First-principles data

[r2SCAN meta-GGA] GdAlCO (R-3m, #166): field gradient Vzz (O) = 1.98 ×10²¹ V/m², field gradient's asymmetry (O) = 0.00, quadrupole coupling size (O) = 1.22 MHz, highest NQR line (O) = 0.367 MHz
[r²SCAN+rVV10] Y2BrCl2 (C2/m, #12): field gradient Vzz (Br) = -5.27 ×10²¹ V/m², field gradient's asymmetry (Br) = 0.90, quadrupole coupling size (Br) = 39.3 MHz, highest NQR line (Br) = 22.2 MHz
[r²SCAN+U] Na2Ni7O14 (P-1, #2): field gradient Vzz (Na) = -0.91 ×10²¹ V/m², field gradient's asymmetry (Na) = 0.20, quadrupole coupling size (Na) = 2.30 MHz, highest NQR line (Na) = 1.16 MHz
[r2SCAN meta-GGA] Na3MnIn3S8 (R-3m, #166): field gradient Vzz (Na) = -0.45 ×10²¹ V/m², field gradient's asymmetry (Na) = 0.25, quadrupole coupling size (Na) = 1.14 MHz, highest NQR line (Na) = 0.577 MHz, field gradient Vzz (Mn) = 0.39 ×10²¹ V/m², field gradient's asymmetry (Mn) = 0.05
[r²SCAN+rVV10] RbAg2IrCl6 (R-3, #148): field gradient Vzz (Rb) = -2.23 ×10²¹ V/m², field gradient's asymmetry (Rb) = 0.00, quadrupole coupling size (Rb) = 7.19 MHz, highest NQR line (Rb) = 3.59 MHz, field gradient Vzz (Ag) = 4.39 ×10²¹ V/m², field gradient's asymmetry (Ag) = 0.00
[r2SCAN meta-GGA] ScRu2RhC (P4/mmm, #123): field gradient Vzz (Sc) = -0.61 ×10²¹ V/m², field gradient's asymmetry (Sc) = 0.00, quadrupole coupling size (Sc) = 3.25 MHz, highest NQR line (Sc) = 0.696 MHz, field gradient Vzz (Ru) = 5.95 ×10²¹ V/m², field gradient's asymmetry (Ru) = 0.46
[r²SCAN+rVV10] K4Au2BiSb (Amm2): field gradient Vzz (Bi) = -35.5 ×10²¹ V/m², field gradient's asymmetry (Bi) = 0.25, quadrupole coupling size (Bi) = 363 MHz, highest NQR line (Bi) = 60.1 MHz, field gradient Vzz (Sb) = -15.4 ×10²¹ V/m², field gradient's asymmetry (Sb) = 0.12
[r2SCAN meta-GGA] Ca2ZnGe3 (P63/mmc, #194): field gradient Vzz (Ca) = 0.73 ×10²¹ V/m², field gradient's asymmetry (Ca) = 0.00, quadrupole coupling size (Ca) = 0.715 MHz, highest NQR line (Ca) = 0.153 MHz, field gradient Vzz (Zn) = 11.4 ×10²¹ V/m², field gradient's asymmetry (Zn) = 0.00
[r2SCAN meta-GGA] PtZnSn (Pnma, #62): field gradient Vzz (Zn) = 2.57 ×10²¹ V/m², field gradient's asymmetry (Zn) = 0.03, quadrupole coupling size (Zn) = 7.59 MHz, highest NQR line (Zn) = 2.28 MHz, field gradient Vzz (Sn) = -4.63 ×10²¹ V/m², field gradient's asymmetry (Sn) = 0.31
[r2SCAN meta-GGA] Ta10Ga6B (P-31m): field gradient Vzz (Ga) = -6.30 ×10²¹ V/m², field gradient's asymmetry (Ga) = 0.96, quadrupole coupling size (Ga) = 26.0 MHz, highest NQR line (Ga) = 14.9 MHz, field gradient Vzz (B) = -0.24 ×10²¹ V/m², field gradient's asymmetry (B) = 0.00
[r²SCAN+rVV10] KAu2UI8 (P-1, #2): field gradient Vzz (K) = -1.30 ×10²¹ V/m², field gradient's asymmetry (K) = 0.74, quadrupole coupling size (K) = 1.89 MHz, highest NQR line (K) = 1.03 MHz
[r2SCAN meta-GGA] MoFe2 (Fd-3m, #227): field gradient Vzz (Mo) = 0.00 ×10²¹ V/m², field gradient Vzz (Fe) = -4.19 ×10²¹ V/m², field gradient's asymmetry (Fe) = 0.00